DFT results

CoNiGa2 (Fm-3m), (210) facet by RPBE => adsorption energy of H by RPBE -0.36 eV, adsorption energy of S by RPBE -1.20 eV, adsorption energy of H less that of S by RPBE 0.84 eV
Zr2SiAs3 (Pmc21), (010) facet by RPBE => adsorption energy of H by RPBE -0.51 eV
AcPd2Si2 (I4/mmm), (103) facet by RPBE => adsorption energy of H by RPBE -0.32 eV, adsorption energy of CO by RPBE -0.91 eV, adsorption energy of H less that of CO by RPBE 0.58 eV
C15 PrPt2, (100) facet by RPBE => adsorption energy of H by RPBE -0.51 eV, adsorption energy of CH3 by RPBE 0.55 eV, adsorption energy of H less that of CH3 by RPBE -1.06 eV
MnCo5Ge2 (P4/mmm), (100) facet by RPBE => adsorption energy of H by RPBE -0.64 eV, adsorption energy of N by RPBE -0.68 eV, adsorption energy of H less that of N by RPBE 0.04 eV
Hf3Mo2C4 (C2/m), (31-2) facet by RPBE => adsorption energy of H by RPBE -0.59 eV, adsorption energy of N by RPBE -1.18 eV, adsorption energy of H less that of N by RPBE 0.59 eV
TiCoAs (Pnma), (210) facet by RPBE => adsorption energy of H by RPBE -0.62 eV
ordered PdIn0.5Al0.5 (P21), (100) facet by RPBE (remark: relaxed again to a volume 10% larger than its try's) => adsorption energy of H by RPBE 0.37 eV, adsorption energy of CO by RPBE -0.60 eV, adsorption energy of H less that of CO by RPBE 0.97 eV
DyCo4B4 (P42/nmc), (001) facet by RPBE => adsorption energy of H by RPBE -0.68 eV, adsorption energy of CH3 by RPBE 0.57 eV, adsorption energy of H less that of CH3 by RPBE -1.25 eV
TaCo2Ni (R-3m), (0001) facet by RPBE => adsorption energy of H by RPBE -0.63 eV, adsorption energy of N by RPBE -0.72 eV, adsorption energy of H less that of N by RPBE 0.08 eV
Co2Ni3Al4 (P-31m), (10-10) facet by RPBE => adsorption energy of H by RPBE -0.38 eV, adsorption energy of CH3 by RPBE 0.97 eV, adsorption energy of H less that of CH3 by RPBE -1.36 eV
ScCuSi (Pnma), (101) facet by RPBE => adsorption energy of H by RPBE -0.67 eV, adsorption energy of C by RPBE 2.07 eV, adsorption energy of H less that of C by RPBE -2.74 eV
RhTe4 (P21/c), (100) surface by RPBE => adsorption energy of H by RPBE 0.21 eV, adsorption energy of CO by RPBE -0.02 eV, adsorption energy of H less that of CO by RPBE 0.23 eV
Ce3Ni2B2N3 (I4/mmm), (001) surface by RPBE => adsorption energy of H by RPBE 0.35 eV
MgMnAu5Zn3 (R3m), (11-20) facet by RPBE => adsorption energy of H by RPBE 0.19 eV, adsorption energy of CO by RPBE -0.56 eV, adsorption energy of H less that of CO by RPBE 0.74 eV
Hf4Zn2C3 (R-3m), (0001) facet by RPBE => adsorption energy of H by RPBE -0.05 eV
Mg4Rh3PtAl (I4mm), (001) facet by RPBE => adsorption energy of H by RPBE -0.12 eV, adsorption energy of CO by RPBE -0.31 eV, adsorption energy of H less that of CO by RPBE 0.19 eV
MnCo4ZnGe2 (P4/mmm), (100) surface by RPBE => adsorption energy of H by RPBE -0.72 eV, adsorption energy of N by RPBE -0.91 eV, adsorption energy of H less that of N by RPBE 0.19 eV
Mg4Ga3B6 (R-3m), (0001) surface by RPBE => adsorption energy of H by RPBE 0.46 eV
titanium diphosphide (Pnma), (210) facet by RPBE => adsorption energy of H by RPBE 0.06 eV, adsorption energy of OH by RPBE -0.86 eV, adsorption energy of H less that of OH by RPBE 0.92 eV
Mg2Cu2GaAl (Cmcm), (010) surface by RPBE => adsorption energy of H by RPBE 0.00 eV, adsorption energy of CH3 by RPBE 1.13 eV, adsorption energy of H less that of CH3 by RPBE -1.12 eV
NdNiIn (P-62m), (11-21) facet by RPBE => adsorption energy of H by RPBE -0.59 eV, adsorption energy of N by RPBE -0.67 eV, adsorption energy of H less that of N by RPBE 0.08 eV
Mg2Hf3Pd2 (I4/mmm), (001) facet by RPBE => adsorption energy of H by RPBE -0.10 eV, adsorption energy of CO by RPBE -0.54 eV, adsorption energy of H less that of CO by RPBE 0.44 eV
IrIn2 (Fddd), (011) surface by RPBE => adsorption energy of H by RPBE -0.51 eV, adsorption energy of CO by RPBE -1.72 eV, adsorption energy of H less that of CO by RPBE 1.22 eV